Simulation summary

formula & system & theory & remark & result \\
\hline
tetragonal P42/nmc HfO$_{2}$ with Bi substituting 12.5% of the cation sites and charge-compensating vacancies on 3.12% of the O sites & stress-free, Hf$_{28}$Bi$_{4}$O$_{62}$ SQS supercell, one configuration & r2SCAN+rVV10 & the tetragonal cell is distorted, and is tetragonal only on average & average dynamical charge of Bi, Born (transverse) 4.58 e; average dynamical charge of Hf, Born (transverse) 5.28 e; average dynamical charge of O, Born (transverse) -2.68 e \\
polar orthorhombic (Pca21) ZrO$_{2}$ with Bi on 12.5% of the cation sites and compensating vacancies on 3.12% of the O sites & stress-free, Zr$_{28}$Bi$_{4}$O$_{62}$ SQS supercell, one configuration & r2SCAN+rVV10 & - & average dynamical charge of Bi, Born (transverse) 4.58 e; average dynamical charge of Zr, Born (transverse) 5.40 e; average dynamical charge of O, Born (transverse) -2.73 e \\
polar orthorhombic (Pca21) ZrO$_{2}$ with Bi on 6.25% of the cation sites and compensating vacancies on 1.56% of the O sites & stress-free, Zr$_{30}$Bi$_{2}$O$_{63}$ SQS supercell, one configuration & r2SCAN+rVV10 & - & average dynamical charge of Bi, Born (transverse) 4.65 e; average dynamical charge of Zr, Born (transverse) 5.38 e; average dynamical charge of O, Born (transverse) -2.71 e \\